At the r2SCAN ΔSCF level, the nearest metal to an H on metal at interstitial H (charge -1) in amorphous Ga-Zn mixed oxide with a molar Ga-to-Zn ratio of 2:1 (remark: not checked against measurements; a learned potential made the glass; without the cell's charged background, about 0.2 eV higher per unit of positive charge; some sites include a lasting rearrangement of the glass; most sites probably have a lower form) shows a Zn 2p XPS binding-energy shift from the element's average in the defect-free film (lowest of 8 sites occupied by Zn) of -0.33 eV and a highest zinc 2p binding-energy shift among the 8 sites occupied by zinc, with that element's mean in the defect-free film taken as zero of 0.75 eV.

At the r2SCAN ΔSCF level, a Zn atom (neighbours O at 1.92, 2.00 and 2.12 Å; H at 1.63 Å; nearest metal Ga at 2.93 Å; 1.64 Å from the defect) at an O vacancy with one H 3.8 Å away (charge -1; as H on metal; the missing O was bonded to 1 In, 1 Ga and 2 Zn; the metals nearest to the vacant site are Zn at 1.6 Å, In at 1.6 Å, Zn at 2.1 Å, Zn at 2.4 Å and Ga at 2.9 Å) in a-In–Ga–Zn–O with cation ratio In:Ga:Zn = 1:1:4 (remark: not checked against measurements; a learned potential made the glass; it may ionize in a larger cell; metals trap two of the electrons, and in HSE06 such forms are almost never as stable as charge +1; without the cell's charged background, about 0.2 eV higher per unit of positive charge) shows an EB(Zn 2p) − ⟨EB(Zn 2p, defect-free film)⟩ of 0.61 eV.

At the HSE06 ΔSCF level, a Zn atom (bonded to 4 O at 1.96 to 2.13 Å; 4.1 Å from the defect's centre; 1.3 Å into the amorphous Al2O3 from the interface) at C on O's site with added H (charge +7; 2.8 Å into the amorphous InGaZn4O7 from the interface) in a stack of amorphous Al2O3 film on amorphous InGaZn4O7 (remark: atoms' shifts narrowly missed their lab check; one small model of the interface; includes a wider rearrangement of the stack; an unsure alignment; atoms move off their sites) shows a Zn 2p chemical shift relative to the same atom in the absence of the defect of 2.02 eV.

At the LAK ΔSCF on r2SCAN geometries level, a Zn atom (neighbours O at 1.93, 1.99, 1.99 and 2.06 Å; nearest metal Zn at 2.92 Å; 2.44 Å from the defect) at interstitial H (charge +1; as a hydroxyl; nearest metals Zn at 2.4 Å, Zn at 2.6 Å, In at 2.7 Å, In at 2.9 Å and In at 2.9 Å) in amorphous In-Zn oxide (In:Zn = 2:1) (remark: not checked against measurements; a learned potential made the glass; without the cell's charged background, about 0.2 eV higher per unit of positive charge) shows an EB(Zn 2p) − ⟨EB(Zn 2p, defect-free film)⟩ of 0.76 eV.

According to r2SCAN ΔSCF, a Zn atom (neighbours O at 1.98, 1.98 and 1.99 Å; H at 1.67 Å; nearest metal Zn at 3.15 Å; 1.67 Å from the defect) at an O vacancy with one H 2.4 Å away (charge -1; as H on metal; the missing O was bonded to 1 In, 1 Ga and 2 Zn; the metals nearest to the vacant site are In at 1.7 Å, In at 1.9 Å, Ga at 2.5 Å, In at 2.5 Å and In at 3.4 Å) in a-In–Ga–Zn–O with cation ratio In:Ga:Zn = 3:2:1 (remark: not checked against measurements; a learned potential made the glass; it may ionize in a larger cell; metals trap two of the electrons, and in HSE06 such forms are almost never as stable as charge +1; without the cell's charged background, about 0.2 eV higher per unit of positive charge) has an EB(Zn 2p) − ⟨EB(Zn 2p, defect-free film)⟩ of 0.01 eV.

At the LAK ΔSCF on r2SCAN geometries level, a Zn atom (neighbours O at 1.88, 1.89 and 1.95 Å; nearest metal In at 2.95 Å; 2.12 Å from the defect) at an O vacancy (charge +2; the missing O was bonded to 1 Ga and 3 Zn; nearest metals Zn at 2.1 Å, Zn at 2.3 Å, Ga at 2.9 Å, Zn at 2.9 Å and Zn at 3.4 Å) in a-In–Ga–Zn–O with cation ratio In:Ga:Zn = 1:1:2 (remark: not checked against measurements; a learned potential made the glass; without the cell's charged background, about 0.2 eV higher per unit of positive charge) shows an EB(Zn 2p) − ⟨EB(Zn 2p, defect-free film)⟩ of 0.62 eV.

At the HSE06 ΔSCF on r2SCAN geometries level, a Zn atom (with a share of the trapped electrons; neighbours O at 1.93, 2.04 and 2.06 Å; nearest metal Ga at 2.53 Å; 1.64 Å from the defect) at an O vacancy (charge 0; the missing O was bonded to 1 Ga and 3 Zn; nearest metals Ga at 1.6 Å, Zn at 1.6 Å, Zn at 2.1 Å, Zn at 2.4 Å and Ga at 3.4 Å) in a-In–Ga–Zn–O with cation ratio In:Ga:Zn = 1:3:6 (remark: not checked against measurements; a learned potential made the glass) shows an EB(Zn 2p) − ⟨EB(Zn 2p, defect-free film)⟩ of 0.02 eV.

According to r2SCAN ΔSCF, a Zn atom (neighbours O at 1.95, 1.98, 2.03, 2.10 and 2.46 Å; nearest metal Zn at 2.70 Å) in amorphous In-Zn mixed oxide with a molar In-to-Zn ratio of 1:2 (undefected host, quenched structure no. 3) (remark: not checked against measurements; a learned potential made the glass) has an EB(Zn 2p) − ⟨EB(Zn 2p, defect-free film)⟩ of 0.03 eV.

According to HSE06 ΔSCF on r2SCAN geometries, a Zn atom (neighbours O at 1.92, 1.94 and 2.03 Å; H at 1.77 Å; nearest metal Zn at 2.73 Å; 1.77 Å from the defect) at an O vacancy holding one H (charge +1; as H on metal; the missing O was bonded to 1 In and 3 Zn; nearest metals Zn at 2.0 Å, In at 2.2 Å, Zn at 2.3 Å, In at 3.0 Å and Zn at 3.1 Å) in amorphous In-Zn mixed oxide with a molar In-to-Zn ratio of 1:1 (remark: not checked against measurements; a learned potential made the glass; includes a lasting rearrangement of the glass; without the cell's charged background, about 0.2 eV higher per unit of positive charge) has an EB(Zn 2p) − ⟨EB(Zn 2p, defect-free film)⟩ of 0.23 eV.

According to LAK ΔSCF on r2SCAN geometries, a Zn atom (neighbours O at 1.94, 1.95, 2.05 and 2.39 Å; H at 1.67 Å; nearest metal Zn at 2.93 Å; 1.67 Å from the defect) at interstitial H (charge -1; as H on metal; nearest metals Zn at 1.7 Å, Ga at 2.0 Å, In at 2.2 Å, In at 2.3 Å and Zn at 2.9 Å) in amorphous In-Ga-Zn oxide (In:Ga:Zn = 2:3:1) (remark: not checked against measurements; a learned potential made the glass; usually not the lowest form at this charge; without the cell's charged background, about 0.2 eV higher per unit of positive charge) has an EB(Zn 2p) − ⟨EB(Zn 2p, defect-free film)⟩ of -0.37 eV.

At the LAK ΔSCF on r2SCAN geometries level, a Zn atom (with a share of the trapped electrons; neighbours O at 1.98, 2.06 and 2.13 Å; nearest metal Ga at 2.44 Å; 1.72 Å from the defect) at an O vacancy holding one H (charge -1; as H on metal; the missing O was bonded to 2 Ga and 2 Zn; nearest metals Ga at 1.6 Å, Zn at 1.7 Å, Zn at 2.0 Å, Ga at 2.5 Å and Zn at 3.4 Å) in amorphous InGaZnO4 (cooled at 3 K/ps) (remark: not checked against measurements; a learned potential made the glass; it may ionize in a larger cell; metals trap two of the electrons, and in HSE06 such forms are almost never as stable as charge +1; without the cell's charged background, about 0.2 eV higher per unit of positive charge) shows an EB(Zn 2p) − ⟨EB(Zn 2p, defect-free film)⟩ of -0.15 eV.

At the PBEsol ΔSCF on r2SCAN geometries level, the Zn_Ga-Be_i associate in hexagonal GaN (charge +1, atom: Zn with 4 N at 1.91 to 2.16 Å and 1 Be at 2.23 Å, part of the defect) (remark: such values missed their lab check, which had only other elements) shows a Zn 2p core-level binding energy shift relative to substitutional Zn on the Ga site in charge state -1 of 1.52 eV.

According to HSE06 ΔSCF on r2SCAN geometries, a Zn atom (with a share of the trapped electrons; neighbours O at 1.89, 1.93 and 2.18 Å; nearest metal Ga at 2.40 Å; 4.86 Å from the defect) at interstitial H (charge -1; as a hydroxyl; nearest metals Zn at 2.4 Å, Ga at 2.4 Å, Zn at 2.4 Å, Zn at 2.6 Å and Ga at 3.2 Å) in amorphous Ga-Zn oxide (Ga:Zn = 1:1) (remark: not checked against measurements; a learned potential made the glass; metals trap two of the electrons; includes a lasting rearrangement of the glass; without the cell's charged background, about 0.2 eV higher per unit of positive charge) has an EB(Zn 2p) − ⟨EB(Zn 2p, defect-free film)⟩ of -0.51 eV.

According to LAK ΔSCF on r2SCAN geometries, a Zn atom (neighbours O at 1.94, 1.95, 1.97 and 2.05 Å; nearest metal Zn at 2.74 Å) in amorphous Ga-Zn mixed oxide with a molar Ga-to-Zn ratio of 1:2 (undefected host, quenched structure no. 5) (remark: not checked against measurements; a learned potential made the glass) has an EB(Zn 2p) − ⟨EB(Zn 2p, defect-free film)⟩ of 0.23 eV.

At the r2SCAN ΔSCF level, a Zn atom (neighbours O at 1.96, 2.08, 2.09 and 2.22 Å; H at 1.88 Å; nearest metal Zn at 2.96 Å; 1.88 Å from the defect) at an O vacancy holding one H (charge +1; as H on metal; the missing O was bonded to 4 Zn; nearest metals Zn at 1.9 Å, Zn at 2.0 Å, Zn at 2.0 Å, Zn at 3.0 Å and Zn at 3.5 Å) in amorphous In-Zn oxide (In:Zn = 1:3) (remark: not checked against measurements; a learned potential made the glass; without the cell's charged background, about 0.2 eV higher per unit of positive charge) shows an EB(Zn 2p) − ⟨EB(Zn 2p, defect-free film)⟩ of 0.26 eV.